interface model of monoclinic HfO2(001) on a-SiO2, Hf atom (bonded to 6 O at 2.10 to 2.60 Å and 1 Hf at 3.56 Å; 1.8 Å from the defect's centre; 6.4 Å into the monoclinic HfO2 from the other interface) at an O vacancy (charge -2; 5.9 Å into the monoclinic HfO2 from the interface) in a stack by PBEsol ΔSCF on HSE06 geometries (remark: atoms' shifts narrowly missed their lab check; one small model of the interface; the frozen core made Hf's shifts 21% too large in test molecules) => Hf 4f core-level shift relative to the mean binding energy inside the defect-free monoclinic HfO2 -1.59 eV, initial-state term of ΔE_B(Hf 4f) relative to the mean E_B inside defect-free monoclinic HfO2 -0.73 eV, final-state term of ΔE_B(Hf 4f) relative to the mean E_B inside defect-free monoclinic HfO2 -0.86 eV
HfO2/SiO2 on Si(001), Hf atom (bonded to 6 O at 1.98 to 2.35 Å; 3.7 Å into the amorphous HfO2 from the SiO2/HfO2 interface nearest the channel's lower face) in a stack by r²SCAN ΔSCF on HSE06 geometries (remark: atoms' shifts narrowly missed their lab check; one small model of the interface; a final state kept from drawing electrons into an empty level; the frozen core made Hf's shifts 21% too large in test molecules) => ΔBE(Hf 4f) vs. the amorphous HfO2 interior mean -0.23 eV
metal-insulator-metal stack (monoclinic HfO2(001), Ti3AlC(001) electrodes), Hf atom (bonded to 7 O at 2.02 to 2.32 Å; bonded to the added O; 3.0 Å into the monoclinic HfO2(001) from the electrode's outer plane) at interstitial O (1.9 Å into the monoclinic HfO2(001) from the electrode's outer plane) in a stack by PBEsol ΔSCF on r²SCAN geometries (remark: atoms' shifts narrowly missed their lab check; one small model of the interface; the stack's own moments are left out; without the defect, a final state screened by an electron from the metal, up to 1 eV under the poorly screened one; a final state screened by an electron from the metal, up to 1 eV under the poorly screened one; the frozen core made Hf's shifts 21% too large in test molecules) => ΔBE (Hf 4f, same atom, with defect minus without) 0.16 eV, initial-state Hf 4f binding energy shift relative to the same atom in the defect-free structure 0.01 eV, contribution of final-state screening to the hafnium 4f XPS shift compared with the same atom without the defect 0.15 eV
monoclinic hafnium oxide, pair made of the copper interstitial and hafnium-site lanthanum, charge 0, atom: Hf with 7 O at 2.02 to 2.26 Å and 1 Cu at 2.50 Å, 2.5 Å from the defect by PBEsol ΔSCF on r²SCAN geometries (remark: such values missed their lab check, which had only other elements; the frozen core may make Hf's shifts 10 to 20% too large) => E_B(Hf 4f) − E_B(Hf 4f, perfect crystal) -0.32 eV